DFT results

GaP (F-43m) with B on 3.12% of the Ga sites (7.7×10²⁰ cm⁻³), periodic array of neutral dopants, at the undoped r2SCAN lattice, no spin-orbit coupling by DFT-r2SCAN (remark: not checked against measurements) -> theoretical EC − EV of the undoped host 1.850 eV, theoretical gap between occupied and unoccupied bands of the doped supercell at the sampled k-points 1.792 eV
Zn2SnO4 (P4122) with Ga on 6.25% of the Zn sites (1.5×10²¹ cm⁻³), periodic array of neutral dopants, site beside 6 O, at the undoped r2SCAN lattice, site symmetry 2, no spin-orbit coupling by HSE06 on r2SCAN geometries (remark: not checked against measurements) -> theoretical EC − EV of the undoped host 3.226 eV
anatase TiO2 (I41/amd) containing 9.1×10²⁰ cm⁻³ substitutional Sb on Ti sites (3.12% site fraction), periodic array of neutral dopants, at the undoped r2SCAN lattice, no spin-orbit coupling by LAK on r2SCAN geometries (remark: not checked against measurements) -> theoretical EC − EV of the undoped host 2.745 eV
Re-doped 2H-WSe2 (P63/mmc, 12.5% of W sites substituted, 2.0×10²¹ cm⁻³), bulk layered crystal, periodic array of neutral dopants, at the undoped r2SCAN+rVV10 lattice, site symmetry mm2, no spin-orbit coupling by TASK on r2SCAN+rVV10 geometries (remark: not checked against measurements) -> theoretical EC − EV of the undoped host 1.395 eV
SiGe (F-43m) with Zn on 1.56% of the Si sites (3.7×10²⁰ cm⁻³), ordered alloy, periodic array of neutral dopants, at the undoped r2SCAN lattice, no spin-orbit coupling by TASK on r2SCAN geometries (remark: not checked against measurements) -> theoretical EC − EV of the undoped host 1.106 eV
Sn-substituted rutile GeO2 (P42/mnm) ([Sn] = 1.5×10²¹ cm⁻³, 4.17% of Ge sites), periodic array of neutral dopants, at the undoped r2SCAN lattice, no spin-orbit coupling by LAK on r2SCAN geometries (remark: not checked against measurements) -> theoretical EC − EV of the undoped host 2.870 eV, theoretical gap between occupied and unoccupied bands of the doped supercell at the sampled k-points 2.975 eV
GaN (P63mc) with Sc on 1.39% of the Ga sites (6.1×10²⁰ cm⁻³), periodic array of neutral dopants, at the undoped r2SCAN lattice, no spin-orbit coupling by TASK on r2SCAN geometries (remark: not checked against measurements) -> theoretical EC − EV of the undoped host 2.982 eV, theoretical gap between occupied and unoccupied bands of the doped supercell at the sampled k-points 3.040 eV
In2O3 (Ia-3) with Pb on 6.25% of the In sites (1.9×10²¹ cm⁻³), periodic array of neutral dopants, site beside 6 O, at the undoped r2SCAN lattice, site symmetry 2, no spin-orbit coupling by TASK on r2SCAN geometries (remark: not checked against measurements) -> theoretical EC − EV of the undoped host 2.665 eV
Si (Fd-3m) with S on 3.12% of the Si sites (1.5×10²¹ cm⁻³), periodic array of neutral dopants, at the undoped r2SCAN lattice, no spin-orbit coupling by HSE06 on r2SCAN geometries (remark: not checked against measurements) -> theoretical EC − EV of the undoped host 1.142 eV
3C-SiC (F-43m) with Mn on 3.12% of the C sites (1.5×10²¹ cm⁻³), periodic array of neutral dopants, at the undoped r2SCAN lattice, site symmetry m, no spin-orbit coupling by TASK on r2SCAN geometries (remark: not checked against measurements) -> theoretical EC − EV of the undoped host 1.990 eV
Cd-doped 4H-SiC (P6₃mc, 1.56% of C sites substituted, 7.6×10²⁰ cm⁻³), periodic array of neutral dopants, site beside 4 Si (hexagonal), at the undoped r2SCAN lattice, site symmetry 3m, no spin-orbit coupling by HSE06 on r2SCAN geometries (remark: not checked against measurements) -> theoretical EC − EV of the undoped host 3.136 eV
Zn-substituted γ-InSe (R3m, 6.25% Zn on the In site, 1.1×10²¹ cm⁻³), bulk layered crystal, periodic array of neutral dopants, site beside 3 Se and 1 In (in its layer's lower half, along z), at the undoped r2SCAN+rVV10 lattice, site symmetry 3m, no spin-orbit coupling by TASK on r2SCAN+rVV10 geometries (remark: not checked against measurements) -> theoretical EC − EV of the undoped host 1.502 eV